HfTeH2 (R3m), (11-20) surface, 7.1 Å film by DFT-LDA → E_vac − E_VBM 5.12 eV
InAgGeO₄(100) surface (I-4), thickness t = 5.4 Å by GGA-PBEsol → E_vac − E_VBM 6.77 eV